marcasite-type osmium diphosphide (010), d_slab = 8.8 Å | r2SCAN meta-GGA | mean distance to the nearest neighbour 2.245 Å | distance between the film's outermost nuclei 7.499 Å | shortest distance between two atoms 2.212 Å
Li₃Ag (0001) in P6₃/mmc, no. 194, d_slab = 11.6 Å | WC | work function 3.03 eV
HfSSe in Cm, no. 8, sheet, 1 monolayer | PBE+D3(BJ) | hole mass (harmonic mean over directions) 0.207 m_e
BiSbSe3 in Pnma, (100) surface, 5.8 Å film | r2SCAN meta-GGA (remark: doubtful: it includes the strain energy of another functional's geometry) | surface energy 0.08 J/m²
boron nitride (BN) in P6̄m2, no. 187, sheet, 2 ML | r2SCAN meta-GGA (remark: doubtful) | ionization potential 6.09 eV
ZrSeTe in P3m1, no. 156, sheet, 2 ML | r2SCAN meta-GGA | density of states within about 0.2 eV of the Fermi level 0.186 states/eV per atom
alpha-zirconium, neutral native Zr interstitial (Zrᵢ), 36-atom host supercell | DFT-LDA | density of states within about 0.4 eV of the Fermi level 1.132 states/eV per atom
Mg₂Pb₃SnS₆ in P3m1, no. 156, neutral native S interstitial (Sᵢ), 36-atom supercell, referenced to the pure elements | TPSS (remark: doubtful: it includes the strain energy of another functional's geometry) | formation energy 1.05 eV
NaTlO2 in R-3m, neutral Cu interstitial, 28-atom cell | r2SCAN meta-GGA | computed widest gap near the Fermi level 0.484 eV | computed gap between filled and empty levels 0.000 eV
lanthanum(III) iodide (LaI₃) in R3̄, no. 148 | PBE+D3(BJ) | lattice constant a 7.849 Å | lattice constant c 20.75 Å | density 4.676 g/cm³ | mean distance to the nearest neighbour 3.159 Å | mean distance from La to its 6 nearest neighbours 3.160 Å [experiment: LaI3 (Cmcm): density 5.63 g/cm³]
Heusler LiPd₂Ge, neutral vacant Li site (Va_Li), 32-atom host supercell | DFT (PBEsol) | density of states within about 0.4 eV of the Fermi level 0.479 states/eV per atom
PbCdTe₂ in R3̄m, no. 166, Sb-on-Te substitution (Sb_Te), sublattice concentration 1/14 | DFT (PBE) | substitution energy 1.07 eV